DFT results

When an N atom (in C6H18N3Ti; bonded to 2 C and Ti; one of 2 alike) of the adsorbed product of the step O-H* + Ti(NMe2)4 → O-Ti(NMe2)3* + HNMe2 on amorphous InGaZnO4 with 6.9 OH groups/nm² (coverage = 0.86/nm2) is calculated with r2SCAN ΔSCF on r2SCAN+rVV10 geometries (remark: its lab check passed, but had no case like this; one small patch, and a learned potential made the glass; the surface is metastable, as it has a lower form; the product may have lower forms), the core-level N 1s binding energy (from the vacuum level of the adsorbate-free surface, calibrated to one measured line) is 402.10 eV.
We ran r2SCAN-D4/SMD//B3LYP-D4 on the aqueous cleavage of the Ti-N bond of Ti(OOH)(OH)2-NHTi(OH)3 (a cluster model of titanium nitride in peroxide) by HF with H3O⁺ (3 further explicit waters, etchant at 1 mol/L, its parts already together, a path on which the metal first binds the new group) (remark: this method missed its lab check; includes the metal's uptake of water; the metal may hold too few waters; forms with a further bridge, which can be much lower, were left out) and found that its Gibbs energy of the reactant complex relative to the separated reactants (25 °C) is -13.5 kJ/mol, its Gibbs energy of the first transition state relative to the separated reactants (Ti-F forms and H transfer, 25 °C) is 3.8 kJ/mol, its Gibbs energy of the intermediate relative to the separated reactants (with the bond whole and a new group other than water on the metal, 25 °C) is -47.8 kJ/mol and its Gibbs energy of the product complex relative to the separated reactants (25 °C) is -90.8 kJ/mol.
When the reaction HfCp(NMe2)3 → Hf(C5H5)(NMe2)2* + NMe2* (HfCp(NMe2)3 = (cyclopentadienyl)tris(dimethylamido)hafnium) at a full inhibitor layer of HCOOH (bound by HCOOH → CHO2* + ½ H2; 7.6 per nm²) on clean (0001) facet of Ru (A = 1.57 nm² per cell) is calculated with r2SCAN+rVV10 (remark: not checked against measurements; a structure isn't fully relaxed; from a constrained structure, not a true saddle; the inhibitors move aside, over an unknown barrier), the transition-state energy (relative to the separated reactants) is 4.09 eV, the activation barrier (from the adsorbed state) is 5.21 eV and the shift of the transition-state energy by the inhibitor (inhibited less uninhibited surface, each at its best site) is 6.58 eV.
We ran RPBE//r2SCAN+rVV10 on the etch step *CuF + *F → CuF2(g) (the Cu is an adatom, and takes F from the terrace) on Cu(100) + 1.0 F nm⁻² (terrace) (surface area of 1.01 nm² per cell) (remark: not checked against measurements; a higher saddle may lie on the way) and found that its activation barrier is 0.19 eV and its reverse barrier (from the adsorbed products) is 0.45 eV.
When dissociative ionization of gas-phase SnF2(NH2) by electron impact to give SnF(NH2)⁺ + F + 2e⁻ is calculated with CCSD(T)//ωB97X-D3(BJ) (remark: not checked against measurements), the thermochemical threshold energy at 0 K is 12.03 eV.
We ran rev-vdW-DF2 on atomic O on the Si-terminated tetragonal WSi2(112) surface (4 O adatoms per cell (4.8 nm⁻²), the most weakly bound one in its preferred site while the rest remain adsorbed) and found that its largest displacement of a host atom (in the cell, from all its O atoms together) is 0.46 Å and its strain energy of the host lattice (in the cell, from all its O atoms together) is 1.54 eV.
We ran DD-r2SCAN on C at an interstitial site in zinc-blende SiGe [No. 216] (ordered-alloy cell, N↑ − N↓ equivalent to 1 μB with defect charge +1 and 0 μB with defect charge 0) (remark: such barriers missed their lab check, and real ones can be far lower) and found that its classical capture barrier from the configuration-coordinate curves (electron capture at charge +1) is 1.17 eV, its Marcus capture barrier (electron capture at charge +1) is 1.21 eV, its classical capture barrier from the configuration-coordinate curves (hole capture at charge 0) is 0.09 eV and its Marcus capture barrier (hole capture at charge 0) is 0.07 eV.
We ran PBE0-D3(BJ)/SMD//B3LYP-D4 on the aqueous cleavage of the Si-O bond of SiF3-OSi(CH3)3 (a cluster model of a silylated oxide or low-k film) by water (helped by H3PO4) (extra explicit waters: 3, etchant: 1 M, mechanism: associative) (remark: this method missed its lab check) and found that its Gibbs energy of the reactant complex relative to the separated reactants (25 °C) is 30.3 kJ/mol, its Gibbs energy of the first transition state relative to the separated reactants (Si-O forms, 25 °C) is 48.8 kJ/mol, its Gibbs energy of the first intermediate relative to the separated reactants (adduct, 25 °C) is 25.1 kJ/mol, its Gibbs energy of the second intermediate relative to the separated reactants (adduct, 25 °C) is 22.4 kJ/mol, its Gibbs energy of the third transition state relative to the separated reactants (H transfer, 25 °C) is 43.9 kJ/mol and its Gibbs energy of the third intermediate relative to the separated reactants (adduct, 25 °C) is 43.2 kJ/mol.
We ran rev-vdW-DF2 on r2SCAN+rVV10 geometries on one In atom on free-standing monolayer 1H-WSe2 with O in place of one Se of the upper face (remark: not checked against measurements) and found that its barrier to pass through the sheet from where it lands (from above) is 5.83 eV and its barrier to pass through the sheet from where it lands (from below) is 5.39 eV.
When CH3C on Ru/Si-terminated RuSi(110) (CsCl prototype) is calculated with rev-vdW-DF2 (remark: this method missed its lab check), the formation energy (against CH4(g) and H2(g)) is 1.90 eV.
We ran r2SCAN+rVV10 on a 6-atom Cu cluster on bare InP(110) (lowest form found, unreacted with the surface) (remark: this method missed its lab check; an atom lies within the surface; may include a change of the surface itself; includes the cost of raising sunken adatoms to the surface; rests on an intact structure that is metastable against reacting with the surface) and found that its binding energy per atom against isolated adatoms (positive if bound) is 0.50 eV and its energy to detach one atom as an isolated adatom is 0.50 eV.
When YNi12B6 [R-3m] (r2SCAN structure) is calculated with r2SCAN+SOC, the ballistic conductance per area (across the (0001) plane) is 0.573 ×10¹⁵ S/m², the ballistic conductance per area (across the (10-10) plane) is 0.519 ×10¹⁵ S/m², the ballistic conductance per area (across the (11-20) plane) is 0.510 ×10¹⁵ S/m² and the ballistic conductance per area (across the (10-11) plane) is 0.540 ×10¹⁵ S/m².
We ran r²SCAN on glide on (111) with slip vector 1/2[1-10] in silicon [No. 227] (shuffle set, p = 10×10²⁰ cm⁻³) (remark: not checked against measurements) and found that its unstable stacking fault energy (also relaxed sideways) is 1700 mJ/m² and its fraction of the slip at the energy's maximum (also relaxed sideways) is 0.5.
We ran detailed balance with unit sticking on optB88-vdW//rev-vdW-DF2 on SiI2 adsorbed on Si-terminated TaSi2(10-12) (remark: the same calculation in rev-vdW-DF2 missed its lab check on binding energies; some starts fell apart, so it may be short-lived) and found that its log10 of the desorption rate constant in s⁻¹ (200 °C) is -5.1, its log10 of the desorption rate constant in s⁻¹ (300 °C) is -1.3 and its log10 of the desorption rate constant in s⁻¹ (400 °C) is 1.4.
When the gas-phase reaction SeCl(OiPr) → SeCl + OiPr is calculated with a collision-limit estimate on r2SCAN-D4//PBE0-D3(BJ) (remark: not checked against measurements), the log10 of an upper bound on the high-pressure rate constant in s⁻¹ (200 °C) is -6.3, the log10 of an upper bound on the high-pressure rate constant in s⁻¹ (300 °C) is -2.0 and the log10 of an upper bound on the high-pressure rate constant in s⁻¹ (400 °C) is 1.0.
We ran transition-state theory on r2SCAN-D4//PBE0-D3(BJ) on the gas-phase reaction Zr(OiPr)4 + HF → ZrF(OiPr)3 + iPrOH (remark: not checked against measurements; the saddle lies below the separated products; the reactants first form a complex; the barrier from the reactants' complex may be much higher) and found that its log10 of the rate per molecule in s⁻¹ under 100 Pa of the co-reactant (300 °C) is 6.4 and its log10 of the rate per molecule in s⁻¹ under 100 Pa of the co-reactant (400 °C) is 5.7.
We ran PBEsol on Cu_4 cluster on the clean Ti-terminated TiN(111) surface (most stable cluster geometry obtained, surface reaction not included) (remark: the same calculation in r2SCAN+rVV10 missed its lab check; the program warned about an electronic state; the slab's magnetism may be an artefact) and found that its binding energy per atom against isolated adatoms (positive if bound) is 0.23 eV and its energy to detach one atom as an isolated adatom is 0.33 eV.
When an O atom (bonded to 1 Al at 1.80 Å and 2 In at 2.05 to 2.13 Å; 0.2 Å into the InAs from the interface) in a stack of In-terminated InAs(001)/Al2O3 heterostructure is calculated with HSE06 ΔSCF (remark: atoms' shifts narrowly missed their lab check; one small model of the interface; includes this model's interface dipole), the core-level O 1s binding-energy shift (relative to the mean line inside the amorphous Al2O3) is -1.31 eV.
When substitutional Cr on the Al site in α-aluminum oxide [No. 167] (total magnetization (μB): 3 for q = 0, 4 for q = -1) is calculated with r2SCAN + one-dimensional multiphonon theory with HSE06 coupling (remark: from an extrapolated curve; such values missed their lab check badly, and real capture can be far faster), the direct multiphonon capture cross-section at 300 K (electron capture at charge 0) is 1.1e-15 cm².
When Rh on Si's site in 4H-SiC [P63mc] (on the hexagonal site of Si, net spin 0 μB at charge +1 and 1 μB at charge 0) is calculated with HISS, the mass-weighted displacement ΔQ between the charge states (+1/0) is 0.76 amu^½ Å and the largest displacement of an atom between the charge states (+1/0) is 0.11 Å.
When the C-Ca pair (C_O–Ca_Hf) in baddeleyite-type hafnia (charge +2, at a 3-fold site of O, C1 symmetry, local vibrational mode: the 2nd highest of 2, mainly a stretch of O-C) is calculated with r²SCAN, the share of the mode's kinetic energy (on the defect's C) is 0.65 and the share of the mode's kinetic energy (on an O 1.33 Å from the defect's C) is 0.33.
When the gas-phase reaction Zr(OtBu)4 → Zr(OH)(OtBu)3 + Me2C=CH2 is calculated with transition-state theory on ωB97M-V//PBE0-D3(BJ) (remark: not checked against measurements), the log10 of the high-pressure rate constant in s⁻¹ (200 °C) is -15.5, the log10 of the high-pressure rate constant in s⁻¹ (300 °C) is -10.6 and the log10 of the high-pressure rate constant in s⁻¹ (400 °C) is -7.1.
We ran r²SCAN on an extra Ni atom in amorphous CaMgSi2O6 (charge 0, mean over cells' lowest sites) (remark: a learned potential made the glass) and found that its Bader charge of Ni is 0.02 e and its net spin moment is 0 μB.
When the gas-phase ion-pair formation e⁻ + Sn(acac)2 → Sn(acac)⁺ + acac⁻ + e⁻ (acac: acetylacetonato) is calculated with r2SCAN-D4//ωB97X-D3(BJ) (remark: not checked against measurements), the thermochemical threshold energy at 0 K is 6.51 eV.